* α-cristobalite SiO2(101) with 4.9 single silanols per nm², band of the rock of CH3 bonded to Si (mixed with the antisymmetric Si-C stretch of CH3 bonded to Si; motion of the slab's own bonds; the 3rd highest in wavenumber of 3 such; 2 modes per cell) at the reacting site before the step O-SiMe3* + SiH2(NEt2)2 → O-SiH2(NEt2)* + SiMe3(NEt2) (earlier: SiMe3(NMe2) binds at O-H and loses NMe2 as HNMe2), 1.6 nm² cell: rev-vdW-DF2 (remark: such values missed their lab check in r2SCAN+rVV10; less sure, as it couples to atoms that were held) intensity-weighted band center in the harmonic approximation 659 cm⁻¹